Calculated properties

At the DFT-LDA level, CaPdO3 (P6_3/mmc) (under an applied pressure of 8 GPa) shows an electron band mass of 0.79 m0.
According to DFT (PBEsol), A15 V3Ga (Pm-3n) has a D(E) averaged from about 0.2 eV below to about 0.2 eV above EF of 1.829 states/eV per atom.
Experimentally, CaCuO2 (P4/mmm) has an ordered moment of 0.51 μB (for Cu). According to DFT (PBEsol), CaCuO2 (Pmmn) has a D(E) averaged from about 0.2 eV below to about 0.2 eV above EF of 0.325 states/eV per atom, a spin polarization ratio near the Fermi energy of -97.81 % and a highest spin moment of any atom of 0.567 μ_B.
According to DFT-LDA, TiNi2Si3 (R3m) (under an applied pressure of 4.5 GPa) has a calculated Eg of 0.00 eV.